Simulation summary

When the gas-phase ion-pair formation e⁻ + TiCl(NMe2)2 → TiCl(NMe2)⁻ + NMe2⁺ (rearranged) + e⁻ is calculated with PBE0-D3(BJ)//ωB97X-D3(BJ) (remark: not checked against measurements; a ground state's spin is unsure), the Eth (thermochemical, 0 K) is 8.74 eV. When an O atom (bonded to 1 Ga and 2 Zn; 3.85 Å from the defect) at an O vacancy (charge +2; the missing O was bonded to 3 Zn; nearest metals Zn at 2.1 Å, Zn at 2.7 Å, Zn at 2.7 Å, Ga at 3.2 Å and Zn at 3.3 Å) in a-GaZnO (Ga:Zn = 1:2) is calculated with r2SCAN (remark: such values missed their lab check; a learned potential made the glass; includes a lasting rearrangement of the glass), the nuclear quadrupole coupling constant C_Q of ¹⁷O is 3.50 MHz and the quadrupole asymmetry parameter η is 0.75. We ran HSE06 on polar orthorhombic (Pca21) ZrO₂ with Y on 3.12% of the cation sites and Cl on 1.56% of the anion sites (σ = 0, single SQS configuration, Zr₃₁YO₆₃Cl) (remark: not checked against measurements) and found that its ε∞ (mean) is 4.68. When a substitutional Al impurity at the La site adjacent to a substitutional Y impurity at the La site in A-La₂O₃ (charge -1, spin 1/2, about Cs symmetry, nucleus: La with 7 O at 2.37 to 2.82 Å, 5.21 Å from the atom with the most spin) is calculated with HSE06 (remark: the isotropic part lacks core polarization), the eigenvalue of the ¹³⁹La hyperfine interaction tensor with the smallest absolute value is -1.91 MHz, the principal ¹³⁹La hyperfine coupling of second-largest magnitude is -12.2 MHz and the ¹³⁹La A-tensor principal component (largest in magnitude) is -13.9 MHz. We ran ωB97X-D3(BJ) on the transition state of the gas-phase protolysis MoO2(acac)2 + HCOOH → MoO2(HCOO)(acac) + Hacac (singlet path; Hacac: acetylacetone (enol), acac: acetylacetonate) and found that its imaginary frequency ν‡ (absolute value) is 899 cm-1 and its Hirshfeld charge of the first reactant fragment is 0.10 e. We ran r²SCAN+rVV10 on the band of the antisymmetric Hf-Cl stretch of Cl bonded to Hf (one mode per cell) at the reacting site after the step HfCl4 → HfCl3* + Cl* on bare (0001)-oriented Co (supercell cross-section 0.8 nm²) (remark: not checked against measurements; the product may have lower forms) and found that its integrated IR absorption intensity per cell, polarised along the surface normal is 0.6 km/mol. When Si-site Mo at an a-type TED in SiC in P6₃mc (polytype 4H, 1/3⟨11-20⟩(11̄00) slip system, ξ = [0001], minimum-energy core among those found, linear defect density of 1 per 10.1 Å) is calculated with r2SCAN (remark: this method missed its lab check in Si; may not be converged with the cell's size; a better reconstructed core would probably bind less), the defect–dislocation binding energy at EF = EV + 0.69 eV, positive for attraction is 3.55 eV and the defect–dislocation binding energy at EF = EV + 1.38 eV, positive for attraction is 3.90 eV. We ran r²SCAN-D4/SMD//B3LYP-D4 with 12 explicit outer waters on the inner-sphere complexation of [FeI(H₂O)₅]²⁺ with I⁻ in water to give [FeI₂(H₂O)₄]⁺ and H₂O (remark: the same calculation in ωB97M-V/SMD missed its lab check; the method's mean absolute error on like measurements is 2.9 log units) and found that its log K for binding at 25 °C is -4.5. We ran HSE06 on r²SCAN geometries on an O atom (bonded to 3 Ga; 3.33 Å from the defect) at interstitial H (charge -1; as a hydroxyl; nearest metals Ga at 2.4 Å, Ga at 2.6 Å, Ga at 3.0 Å, Ga at 3.4 Å and Ga at 3.4 Å) in amorphous Ga2O3 (remark: such values missed their lab check; a learned potential made the glass; metals trap two of the electrons; includes a lasting rearrangement of the glass) and found that its nuclear quadrupole coupling constant C_Q of ¹⁷O is 4.24 MHz. We ran collision-limit rate theory on ωB97M-V//ωB97X-D3(BJ) on the gas-phase protolysis ScHCl2 + H2 → ScH2Cl + HCl (remark: this method missed its lab check on rates; no saddle was found, and the real rate may be far lower) and found that its base-10 logarithm of an upper bound on the probability of reaction per collision (100 °C, high-pressure limit) is -28.9, its base-10 logarithm of an upper bound on the probability of reaction per collision (200 °C, high-pressure limit) is -22.6, its base-10 logarithm of an upper bound on the probability of reaction per collision (300 °C, high-pressure limit) is -18.6 and its base-10 logarithm of an upper bound on the probability of reaction per collision (400 °C, high-pressure limit) is -15.7. We ran PBE0-D3(BJ)//ωB97X-D3(BJ) on the gas-phase ion-pair formation e⁻ + VH(vinyl)3 → V(vinyl)3⁺ (rearranged) + H⁻ + e⁻ (remark: not checked against measurements) and found that its Eth (thermochemical, 0 K) is 7.76 eV. We ran r²SCAN+rVV10 on the ligand transfer F* + AlCl(CH3)2 → Cl* + AlF(CH3)2, which hands Cl to a top Y atom (originally bonded to 8 F) on (010) surface of YF₃ (1.66 nm^2 surface supercell) and found that its equilibrium length of the newly formed Cl-Y bond in the optimized product structure is 2.74 angstrom. We ran RPBE on r²SCAN geometries on Ta impurity in Nb₂N in P3̄1m (chemical-potential range limited by precipitation of the pure elements or by vacancies forming spontaneously, without other compounds as competing phases) (remark: not checked against measurements; a lower, disordered structure isn't counted; this route is in doubt) and found that its Q_int (equilibrium, Nb-rich, from the most stable site) is 8.33 eV and its Q_int (equilibrium, N-rich, from the most stable site) is 9.55 eV. When an O atom (bonded to 1 Ga and 2 Zn; 2.81 Å from the defect) at interstitial H (charge -1; as a hydroxyl; nearest metals Zn at 2.4 Å, Zn at 2.4 Å, Zn at 2.5 Å, Zn at 2.6 Å and Ga at 2.7 Å) in amorphous Ga-Zn oxide (Ga:Zn = 1:1) is calculated with r2SCAN (remark: such values missed their lab check; a learned potential made the glass; metals trap two of the electrons; includes a lasting rearrangement of the glass), the nuclear quadrupole coupling constant C_Q of ¹⁷O is 4.93 MHz and the quadrupole asymmetry parameter η is 0.23. When the aqueous cleavage of the Ga-O bond of GaCl2(H2O)-OGa(OH)2(H2O) (a cluster model of Ga2O3) by HCl (3 further explicit waters, etchant at 1 mol/L, its parts already together, a path on which the metal first binds the new group) is calculated with ωB97M-V/SMD//B3LYP-D4 (remark: this method missed its lab check; the metal has fewer neighbors than in many solids, so may react far more easily than its film; the metal may hold too few waters; ωB97M-V's barriers on metals are below measured ones; forms with a further bridge, which can be much lower, were left out), the effective activation Gibbs energy at 25 °C (maximum rise above the lowest preceding minimum, reactants included) is 33.8 kJ mol⁻¹ and the log10 of the Eyring rate constant per bond (s⁻¹) at 25 °C and 1 M preassociated etchant is 6.9. When a substitutional N impurity at the O site adjacent to an In vacancy in bixbyite In₂O₃ (charge 0, spin 1, on the In site with 6 O at a mean 2.19 Å, about C1 symmetry, nucleus: O with 4 In at 2.17 to 2.22 Å, 2.91 Å from the atom with the most spin) is calculated with DD-PBE0 on HSE06 geometries, the ¹⁷O isotropic hyperfine coupling constant is -7.18 MHz, the ¹⁷O anisotropic HFCC A_aniso (A∥ = A_iso + 2A_aniso) is -1.58 MHz and the site spin magnetisation (Voronoi-cell integration) is 0.029 electrons. We ran HSE06 on an O atom (bonded to 1 H at 0.97 Å and 2 In at 2.10 to 2.22 Å; bonded to the added H; 5.8 Å into the amorphous In2O3 from the interface) at an O vacancy with added 2 H (charge +4; 5.2 Å into the amorphous In2O3 from the interface) in a stack of amorphous HfO2 on amorphous In2O3 (remark: one small model of the interface; includes a wider rearrangement of the stack; an unsure alignment; the passivant doesn't stay bonded at the defect) and found that its IAO partial charge on O in the ground state is -0.75 e. When the abstraction reaction Nb(CH₃)₃Cl₂ + CH₃ → Nb(CH₃)₃Cl + CH₃Cl in the gas phase is calculated with ωB97M-V//ωB97X-D3(BJ) (remark: this method missed its lab check on transition metals' reaction enthalpies), the H(products) − H(reactants) at 298 K is 9.4 kJ mol⁻¹, the ΔrG(100 °C, 1 bar) is -4.7 kJ mol⁻¹, the ΔrG(200 °C, 1 bar) is -8.7 kJ mol⁻¹, the ΔrG(300 °C, 1 bar) is -12.6 kJ mol⁻¹ and the ΔrG(400 °C, 1 bar) is -16.4 kJ mol⁻¹. When an O atom (bonded to 2 In and 2 Zn; 2.88 Å from the defect) at interstitial H (charge -1; as a hydroxyl; nearest metals Zn at 2.4 Å, Zn at 2.5 Å, Zn at 2.5 Å, Zn at 2.6 Å and In at 3.0 Å) in a-InZnO (In:Zn = 2:1) is calculated with HSE06 on r²SCAN geometries (remark: such values missed their lab check; a learned potential made the glass; it may ionize in a larger cell; metals trap two of the electrons, and in HSE06 such forms are almost never as stable as charge +1), the nuclear quadrupole coupling constant C_Q of ¹⁷O is -2.58 MHz. We ran HSE06 on a substitutional Na impurity at the Al site in AlInP₂ in P4̄m2 (remark: a charge may not be stable) and found that its transition level (+2/+4) above Ev is 0.04 eV, its transition level (+2/+4) below Ec is 2.23 eV, its transition level (0/+2) above Ev is 0.16 eV and its transition level (0/+2) below Ec is 2.10 eV. When WOCl₄ adsorbate on the clean (110) surface of molybdenum (coverage 0.89 × 10¹⁴ cm⁻², molecular state) is calculated with rev-vdW-DF2 (remark: the same calculation in r2SCAN+rVV10 missed its lab check; partly dissociated, with a bond stretched by over 18%; at best metastable, as a reacted form is lower in r2SCAN+rVV10), the adsorbate binding energy Eb (more negative = stronger binding) is -5.05 eV. When an isolated [110] wire in vacuum, 0.63 nm in diameter, of Al₃Ru₂ in I4/mmm (10 atoms per unit cell, composition Al₆Ru₄) is calculated with RPBE on rescaled r²SCAN geometries, the maximum magnetic moment per atomic site is 0.38 Bohr magnetons, the minimum local magnetic moment (negative if antiparallel to the largest) is 0.00 Bohr magnetons and the Σμ_i over all atoms in the 10-atom cell is 1.52 Bohr magnetons. We ran HSE06 on Al on Si's site next to interstitial K in α-quartz SiO2 in P3221 (charge +1, spin 1/2, about C1 symmetry, nucleus: Si with 4 O at 1.59 to 1.67 Å, 1.67 Å from the atom with the most spin) (remark: HSE06, which gave the structure, may spread the hole too far; the isotropic part lacks core polarization) and found that its ²⁹Si principal hyperfine coupling constant (smallest in magnitude) is 19.6 MHz, its median-magnitude eigenvalue of A(²⁹Si) is 22.0 MHz and its ²⁹Si HF tensor principal value Aii (largest in magnitude) is 22.2 MHz. We ran G0W0@ωB97X-D3(BJ)//ωB97X-D3(BJ) on gaseous EtCp (name: ethylcyclopentadienyl radical) (remark: not checked against measurements) and found that its negative of the energy of occupied level 1 relative to vacuum, counted from the highest, degenerate levels grouped is 8.2 eV, its negative of the energy of occupied level 2 relative to vacuum, counted from the highest, degenerate levels grouped is 8.4 eV, its negative of the energy of occupied level 3 relative to vacuum, counted from the highest, degenerate levels grouped is 11.7 eV, its negative of the energy of occupied level 4 relative to vacuum, counted from the highest, degenerate levels grouped is 12.3 eV, its negative of the energy of occupied level 5 relative to vacuum, counted from the highest, degenerate levels grouped is 12.5 eV and its negative of the energy of occupied level 6 relative to vacuum, counted from the highest, degenerate levels grouped is 12.5 eV. We ran r2SCAN on an O atom (bonded to 3 Zn; to 4 Zn without the defect; 3.32 Å from the defect) at interstitial H (charge -1; as H on metal; nearest metals Zn at 1.7 Å, Zn at 1.7 Å, Ga at 2.9 Å, Zn at 3.2 Å and Zn at 3.2 Å) in a-GaZnO (Ga:Zn = 1:5) (remark: such values missed their lab check; a learned potential made the glass; usually not the lowest form at this charge) and found that its nuclear quadrupole coupling constant C_Q of ¹⁷O is 4.13 MHz and its quadrupole asymmetry parameter η is 0.32. When the aqueous-phase complexation reaction Zr(C₅H₇O₂)(OH)₃(H₂O) + C₅H₈O₂ ⇌ Zr(C₅H₇O₂)₂(OH)₂ + 2 H₂O (ligand, in any protonation state: acetylacetonate) is calculated with r²SCAN-D4/SMD//B3LYP-D4 with 12 explicit outer waters (remark: not checked against measurements, and ωB97M-V/SMD's mean absolute error on binding constants is 2.5 log units), the log10 equilibrium constant (25 °C) is 5.6. We ran PBEsol on HSE06 geometries on a substitutional Co impurity at the Zr site in monoclinic ZrO₂ in P2₁/c (charge +2, spin 5/2, about C1 symmetry, nucleus: O with 3 Zr at 2.15 to 2.23 Å, 2.93 Å from the atom with the most spin) (remark: a lower, rearranged state exists; the ground state is unsure; another electronic state than HSE06's) and found that its ¹⁷O isotropic hyperfine coupling constant is -4.55 MHz, its ¹⁷O anisotropic HFCC A_aniso (A∥ = A_iso + 2A_aniso) is -16.1 MHz, its nuclear quadrupole coupling constant of ¹⁷O is -7.25 MHz and its site spin magnetisation (Voronoi-cell integration) is 0.533 electrons. We ran r²SCAN+rVV10 on the band of the antisymmetric deformation of CH3 bonded to N (the higher in wavenumber of 2 such; 2 modes per cell) at the reacting site after the step SiMe3(NMe2) → SiMe3* + NMe2* on bare (110)-oriented W (supercell cross-section 1.1 nm²) (remark: not checked against measurements; the product may have lower forms) and found that its integrated IR absorption intensity per cell, polarised along the surface normal is 7.0 km/mol. When the band of the O-H stretch of OH bonded to Ga (one mode per cell) at the reacting site after the step O-SiH2(NHtBu)* + H2O → O-SiH2(OH)* + tBuNH2 (earlier: SiH2(NHtBu)2 binds at O-H and loses NHtBu as tBuNH2) on a-InGaZnO₄ surface at a coverage of 6.9 OH/nm² (supercell cross-section 1.2 nm²) is calculated with PBEsol (remark: such values missed their lab check in r2SCAN+rVV10; one small patch, and a learned potential made the glass; the product may have lower forms), the ω_harm is 3700 cm-1. We ran PBEsol on the band of the O-H stretch of OH bonded to two Al (the lower in wavenumber of 2 such; one mode per cell) at the reacting site before the step Ru(chd)(CO)3 → Ru(chd)(CO)2* + CO (chd = 1,3-cyclohexadiene) on hydroxylated α-Al₂O₃(0001) surface with 15.3 bridging OH groups per nm² (supercell cross-section 1.4 nm²) (remark: such values missed their lab check in r2SCAN+rVV10) and found that its ω_harm is 3674 cm-1. When GaN in the flat-layer P6_3/mmc-type hexagonal structure (planarity imposed), with Li on 4.17% and Ti on 8.33% of cation sites (σ = 0, single SQS configuration, Ga₄₂Ti₄Li₂N₄₈) is calculated with r²SCAN+rVV10 (remark: the same calculation in HSE06 missed its lab check), the computed E_gap (counting any defect levels) is 1.92 eV. We ran harmonic transition-state theory on optB88-vdW//rev-vdW-DF2 on the reaction Ru(EtCp)(dmpd)* + O* → Ru(EtCp)* + CH3C(CH2)CHC(CH3)CH2O* on Ru(0001) precovered with 5.0 O per nm² (1.59 nm² cell, dmpd: 2,4-dimethylpentadienyl) (remark: the same calculation in rev-vdW-DF2 missed its lab check on clean surfaces' barriers; the path may rise further; only an estimate, as no saddle converged; may be too fast, as any rise to the separated fragments isn't counted) and found that its 200 °C forward rate constant per site at unit coverages, log10(k/s⁻¹) is -15.8, its 300 °C forward rate constant per site at unit coverages, log10(k/s⁻¹) is -10.8 and its 400 °C forward rate constant per site at unit coverages, log10(k/s⁻¹) is -7.2.